Computed values

amorphous phase of In-Ga-Zn-O with 2:1:1 cation stoichiometry, O atom (bonded to 2 In and 1 Ga; 2.96 Å from the defect) at an O vacancy (charge 0; the missing O was bonded to 3 In and 1 Ga; nearest metals In at 1.8 Å, Ga at 1.9 Å, In at 2.6 Å, In at 3.4 Å and In at 3.6 Å); r2SCAN (remark: not checked against measurements; a learned potential made the glass; with the core hole its sign may differ); O 1s BE shift (initial state only) vs. mean O BE of the defect-free film 0.44 eV; O 1s binding energy shift without final-state effects, relative to the same atom in the absence of the defect 0.44 eV
amorphous phase of In-Ga-Zn-O with 2:2:1 cation stoichiometry, Zn atom (with a share of the trapped electrons; neighbours O at 2.02, 2.09 and 2.22 Å; nearest metal Zn at 2.50 Å; 5.04 Å from the defect) at interstitial H (charge -1; as a hydroxyl; nearest metals Ga at 2.4 Å, Zn at 2.6 Å, Zn at 2.6 Å, In at 2.8 Å and Ga at 2.9 Å); r2SCAN (remark: a learned potential made the glass; it may ionize in a larger cell; metals trap two of the electrons, and in HSE06 such forms are almost never as stable as charge +1); increase in s-electron count within the atomic sphere relative to the same atom without the defect 0.06